Calculated properties

With r2SCAN+rVV10, we obtain for monoclinic FeAsTe [P21/c] a shear elastic modulus of 102 GPa and an elastic modulus of 240 GPa. With DFT (r2SCAN), we obtain for orthorhombic ThRu2P2 [Pnma] a compression modulus of 198 GPa. With DFT (r2SCAN), we obtain for monoclinic BaAs2P [C2/m] a computed E_gap of 0.63 eV. Calculations on YZrNi2 [Pmma] with DFT (r2SCAN) yield a mass density of 6.81 g/cm3, a formation energy with respect to competing phases of 50 meV/atom, a cohesive energy per atom of 5.14 eV per atom and a density of states at the Fermi energy of 0.70 per eV per atom. Calculations on NiPdTe [P21/m] with DFT (r2SCAN) yield a formation enthalpy of -0.17 eV per atom. Calculations on trigonal Tb2GeCl2 [P-3m1] with r2SCAN+D4 yield a formation enthalpy of -1.96 eV per atom. Calculations on a monoclinic YSb3Te6(10-1) slab [P21/m] with r2SCAN+rVV10 yield a surface energy per unit area of 0.24 J m⁻². Calculations on CrNi6Cu [P4/mmm] with DFT (r2SCAN) yield a mass density of 8.98 g/cm3, a formation energy with respect to competing phases of 31 meV/atom, a cohesive energy per atom of 4.38 eV per atom and a density of states at the Fermi energy of 0.90 per eV per atom. With hybrid DFT (HSE06), we obtain for Bi2Ti4O11 [C2/c] an electron Fermi-surface complexity factor calculated with the HSE06 hybrid functional of 1.5, a HSE06 electron effective mass along the lightest direction of 0.88 m0, a maximum eigenvalue of the electron effective mass tensor at the HSE06 level of 7.35 m0, a minimum vertical separation between the two lowest conduction bands near the CBM (HSE06) of 0.00 eV, an assured electron complexity factor (HSE06) of 0.6 and an assured conduction-band density of states effective mass at the HSE06 level of 1.39 m0. With a hydrogen-like model (on r2SCAN's band mass), we obtain for the chlorine interstitial (Cl_i) in tetragonal AgCuHgSiSe4 [I-4] (remark: a hydrogen-like estimate) a donor CTL below the CB minimum of 0.01 eV and an energy separation between the deepest defect level and the nearest band edge of 0.01 eV. With DFT (r2SCAN), we obtain for orthorhombic BaPbBi4Nb4O18 [Amm2] a flatness of the minimum-surface-energy crystal shape of 1.02. With hybrid DFT (HSE06), we obtain for As2Te2S [R-3m] a computed E_gap of 0.96 eV.